First-principles data

We ran r2SCAN with HSE06 band edges on a Th_Na center in K3NaTh2O6 (C2/c) and found that its emission linewidth at room temperature for hole capture by the +2 charge state is 0.59 eV.